intermetallic Ti4Co5Pt [P4/mmm] (+1% biaxial strain in the (001) plane) was studied in DFT-PBE, where its cell length a equals 3.057 Å, its c equals 14.16 Å, its crystallographic density Dx equals 8.552 g/cm³, its ⟨dNN⟩ equals 2.514 Å, its shortest bond length from Pt to its first coordination sphere equals 2.701 Å and its longest Pt–X distance (X = first-shell neighbor) equals 3.057 Å.
Within DFT-PBE, MgZn3O4 [I-42m] (-1.5% biaxial strain in the (001) plane) is found to have a cell length a of 4.551 Å, a c of 9.437 Å, a crystallographic density Dx of 4.832 g/cm³, a ⟨dNN⟩ of 1.986 Å, a shortest bond length from Zn to its first coordination sphere of 2.001 Å and a longest Zn–X distance (X = first-shell neighbor) of 2.001 Å.
Within DFT-PBE, Bi1 Ge1 Mg10 [C2] (at 3 GPa) is found to have a cell length a of 10.75 Å, a unit cell dimension b of 5.370 Å, a c of 9.364 Å, a crystallographic density Dx of 3.384 g/cm³, a ⟨dNN⟩ of 3.025 Å and a shortest bond length from Ge to its first coordination sphere of 2.997 Å.
intermetallic WRu2Al [Fm-3m] was studied in DFT-PBEsol, where its cell length a equals 6.074 Å, its crystallographic density Dx equals 12.24 g/cm³ and its ⟨dNN⟩ equals 2.630 Å.
InGa3O6 [R3] (-1.6% biaxial strain in the (0001) plane) was studied in DFT-PBEsol, where its cell length a equals 5.053 Å, its c equals 13.88 Å, its crystallographic density Dx equals 6.814 g/cm³, its ⟨dNN⟩ equals 1.941 Å, its shortest bond length from O to its first coordination sphere equals 1.915 Å and its longest O–X distance (X = first-shell neighbor) equals 2.253 Å.
Within DFT-r2SCAN, Ge3 Pt1 Se3 Te1 [P4/mmm] (-1% uniaxial strain along [110]) is found to have a cell length a of 5.583 Å, a c of 5.502 Å, a crystallographic density Dx of 7.530 g/cm³, a ⟨dNN⟩ of 2.751 Å, a shortest bond length from Pt to its first coordination sphere of 2.751 Å and a longest Pt–X distance (X = first-shell neighbor) of 2.791 Å.
Within DFT-PBE, TiPdSi2 [Pmn21] is found to have a cell length a of 3.916 Å, a unit cell dimension b of 5.865 Å, a c of 5.082 Å, a crystallographic density Dx of 5.987 g/cm³, a ⟨dNN⟩ of 2.549 Å and a shortest bond length from Ti to its first coordination sphere of 2.609 Å.
intermetallic MgAl [R-3m] was studied in DFT-PBE, where its cell length a equals 3.050 Å, its c equals 14.52 Å, its crystallographic density Dx equals 2.184 g/cm³ and its ⟨dNN⟩ equals 2.993 Å.